Computed values

1. Pr2Si2C9 (space group P6/mmm, hexagonal): r2SCAN+rVV10 mass density 4.46 g/cm³, E_hull (compound itself excluded from the hull) 29 meV per atom, electronic density of states at the Fermi level N(E_F) 0.29 per eV per atom
2. beta-copper aluminum dioxide: r²SCAN mass density 4.63 g/cm³, E_hull (compound itself excluded from the hull) 201 meV per atom, energy of cohesion 5.38 eV per atom; vs observed: CuAlO2 (rhombohedral, R-3m): density = 5.104 g/cm³ (X-ray)
3. Ni27Au14Ge10 (space group P-3, trigonal): r²SCAN mass density 12.63 g/cm³, E_hull (compound itself excluded from the hull) 50 meV per atom, energy of cohesion 4.29 eV per atom, electronic density of states at the Fermi level N(E_F) 0.47 per eV per atom
4. TlTi2OTe2 (space group P4/mmm): r²SCAN mass density 6.71 g/cm³, E_hull (compound itself excluded from the hull) -11 meV per atom, energy of cohesion 4.54 eV per atom, electronic density of states at the Fermi level N(E_F) 0.18 per eV per atom
5. GdRuO4 (space group C2/c, monoclinic): r²SCAN mass density 7.27 g/cm³, E_hull (compound itself excluded from the hull) 52 meV per atom, energy of cohesion 5.81 eV per atom
6. LuTa4Re3Os2 (space group P4/mmm, tetragonal): r²SCAN mass density 18.43 g/cm³, E_hull (compound itself excluded from the hull) -1 meV per atom, energy of cohesion 8.00 eV per atom, electronic density of states at the Fermi level N(E_F) 0.16 per eV per atom
7. RbZn2VMoO8 (space group P-1, triclinic): r²SCAN mass density 4.26 g/cm³, E_hull (compound itself excluded from the hull) 21 meV per atom, energy of cohesion 4.96 eV per atom
8. SrScC3 (space group C2/m, monoclinic): r2SCAN+rVV10 mass density 3.86 g/cm³, E_hull (compound itself excluded from the hull) 183 meV per atom, energy of cohesion 6.04 eV per atom, electronic density of states at the Fermi level N(E_F) 0.14 per eV per atom
9. La3Ta3N8 (space group Pc, monoclinic): r²SCAN mass density 9.02 g/cm³, energy of cohesion 6.87 eV per atom
10. Sn4Se7 (space group R-3): r2SCAN+rVV10 mass density 5.76 g/cm³, E_hull (compound itself excluded from the hull) 34 meV per atom, energy of cohesion 3.40 eV per atom, electronic density of states at the Fermi level N(E_F) 0.29 per eV per atom
11. Ti5N6 (space group Cmme): GGA-PBEsol mass density 4.93 g/cm³, E_hull (compound itself excluded from the hull) 76 meV per atom, electronic density of states at the Fermi level N(E_F) 0.22 per eV per atom
12. SrAu5 (space group P6/mmm, hexagonal): r²SCAN mass density 13.93 g/cm³, E_hull (compound itself excluded from the hull) -36 meV per atom, energy of cohesion 3.64 eV per atom, electronic density of states at the Fermi level N(E_F) 0.34 per eV per atom
13. FeCo2Be (space group Fm-3m, cubic): r²SCAN mass density 7.55 g/cm³, E_hull (compound itself excluded from the hull) 54 meV per atom, energy of cohesion 4.63 eV per atom, electronic density of states at the Fermi level N(E_F) 0.63 per eV per atom
14. Ti11SnO24 (space group P-31m, trigonal): r²SCAN mass density 4.55 g/cm³, E_hull (compound itself excluded from the hull) 48 meV per atom, energy of cohesion 6.57 eV per atom
15. Ba2PbTiO6 (space group Fm-3m, cubic): r2SCAN+rVV10 mass density 7.43 g/cm³, E_hull (compound itself excluded from the hull) 2 meV per atom, energy of cohesion 5.69 eV per atom
16. Pt4AlGe3 (space group Pm, monoclinic): r²SCAN mass density 13.18 g/cm³, E_hull (compound itself excluded from the hull) -2 meV per atom, energy of cohesion 5.38 eV per atom, electronic density of states at the Fermi level N(E_F) 0.22 per eV per atom
17. LiMg5Ti12O30 (space group Amm2): r²SCAN mass density 3.60 g/cm³, E_hull (compound itself excluded from the hull) 31 meV per atom, energy of cohesion 6.35 eV per atom
18. Mg2Ni4Ir9Cu5 (space group R3m, rhombohedral): r²SCAN mass density 14.76 g/cm³, energy of cohesion 5.24 eV per atom, electronic density of states at the Fermi level N(E_F) 0.911 per eV per atom
19. Rb6SbTe5O11F7 (space group P-1, triclinic): r2SCAN+rVV10 mass density 4.54 g/cm³, E_hull (compound itself excluded from the hull) 13 meV per atom, energy of cohesion 3.85 eV per atom
20. AuTaWO6 (space group C2221): r2SCAN+U mass density 8.89 g/cm³, E_hull (compound itself excluded from the hull) 61 meV per atom
21. LaRuGe (space group I4/mmm, tetragonal): r²SCAN mass density 7.72 g/cm³, E_hull (compound itself excluded from the hull) -33 meV per atom, energy of cohesion 5.46 eV per atom, electronic density of states at the Fermi level N(E_F) 0.30 per eV per atom
22. Ni4Pt4Si8H (space group Cm, monoclinic), no spin: r²SCAN mass density 9.36 g/cm³, electronic density of states at the Fermi level N(E_F) 0.281 per eV per atom
23. Lu3GeNb3WO16 (space group P1, triclinic): r2SCANh mass density 7.62 g/cm³, E_hull (compound itself excluded from the hull) 60 meV per atom
24. Pb15NiS32 (space group C2): HSE mass density 6.08 g/cm³, E_hull (compound itself excluded from the hull) 81 meV per atom